Computed values

Calculations on CoTiWO6 in P-31c with r²SCAN+U shifted to the HSE06 gap yield an index of refraction at 589 nm for light polarized perpendicular to the c-axis of 2.54 and a refractive index n_c at 589 nm of 2.32. With r²SCAN shifted to the HSE06 gap, we obtain for FrTl2F7 in Cmmm a real part of the refractive index for E ∥ a at 589 nm of 1.68, a refractive index for 589 nm light polarised parallel to the b-axis of 1.66 and a refractive index n_c at 589 nm of 1.65. With r²SCAN shifted to the HSE06 gap, we obtain for CaCoHf2N4 in Cmcm a real part of the refractive index for E ∥ a at 589 nm of 3.27, a refractive index for 589 nm light polarised parallel to the b-axis of 3.04 and a refractive index n_c at 589 nm of 2.77. Calculations on cesium osmiamate in Pnma with r²SCAN shifted to the HSE06 gap yield a real part of the refractive index for E ∥ a at 589 nm of 2.05, a refractive index for 589 nm light polarised parallel to the b-axis of 1.92 and a refractive index n_c at 589 nm of 1.98. With r²SCAN+U+rVV10 shifted to the HSE06 gap, we obtain for Fe2NbBr8 in C2/m a refractive index for 589 nm light polarised parallel to the b-axis of 2.15, a refractive index (589 nm, 37° from c) of 2.23 and a 589 nm refractive index along an indicatrix axis inclined at 37° to a of 2.88. Calculations on Li3NpS4 in P2/c with r²SCAN shifted to the HSE06 gap yield a refractive index (589 nm, 3° from c) of 1.97, a refractive index for 589 nm light polarised parallel to the b-axis of 3.30 and a n (λ = 589 nm, E nearly ⊥ bc) of 3.28. Calculations on Hg2CdS3 in Cmc2_1 with r²SCAN+rVV10 shifted to the HSE06 gap yield a real part of the refractive index for E ∥ a at 589 nm of 2.67, a refractive index for 589 nm light polarised parallel to the b-axis of 2.67 and a refractive index n_c at 589 nm of 2.70. Calculations on Ca2Co3O8 in P-1 with r²SCAN+U shifted to the HSE06 gap yield a refractive index (589 nm, 24° from c) of 2.44, a 589 nm refractive index along an indicatrix axis inclined at 15° to a of 2.71 and a n(589 nm) at 24° from the b axis of 2.88.